Calculated properties

Calculations on NbSeBr3 [P2/c] with r2SCAN+rVV10 yield a heat of formation of -0.99 eV atom⁻¹. With r2SCAN, we obtain for BiSbS2Cl2 [Pmc21] a heat of formation of -0.68 eV atom⁻¹. With PBE, we obtain for Fe1 Na2 Nb1 O6 [P21/c, No. 14] a heat of formation of -1.84 eV atom⁻¹. With r2SCAN, we obtain for Eu1 In1 Pt4 [F-43m, No. 216] a heat of formation of -0.78 eV atom⁻¹. Calculations on K4Ru2H7P4O18 [P21/c] with r2SCAN+rVV10 yield a heat of formation of -1.89 eV atom⁻¹. Calculations on Cr1 Na1 Te3 [Cmcm, No. 63] with PBE yield a heat of formation of -0.30 eV atom⁻¹. With r2SCAN, we obtain for CrAsO4 [I41md] a heat of formation of -1.77 eV atom⁻¹. Experiment gives CrAsO4 (phase not stated) a formation enthalpy of -1062.1 kJ/mol (298.15 K). With r2SCAN, we obtain for Bi1 Ca1 Mn2 O6 [P21/m, No. 11] a heat of formation of -2.16 eV atom⁻¹. With HSE06+D3, we obtain for Br1 Cu2 Hg2 I1 Se2 [Pmma, No. 51] a heat of formation of -0.31 eV atom⁻¹. With r2SCAN, we obtain for Rb1 Te4 Tl3 [C2, No. 5] a heat of formation of -0.47 eV atom⁻¹. With r2SCAN+rVV10, we obtain for Bi1 La3 Se3 [Pm-3m, No. 221] a heat of formation of -1.78 eV atom⁻¹. With r2SCAN, we obtain for O8 Pb1 Sr2 V2 [R3m, No. 160] a heat of formation of -2.77 eV atom⁻¹. Calculations on Br1 F5 Fe2 [P4/mmm, No. 123] with r2SCAN yield a heat of formation of -2.26 eV atom⁻¹. Calculations on Mn1 Na2 Se4 Sn1 [I-4, No. 82] with r2SCAN yield a heat of formation of -0.93 eV atom⁻¹. Calculations on Be2 F6 Na1 Rb1 [C2/m, No. 12] with r2SCAN yield a heat of formation of -3.33 eV atom⁻¹. Calculations on Mg3 N1 Sb1 [P63/mmc, No. 194] with r2SCAN yield a heat of formation of -0.71 eV atom⁻¹.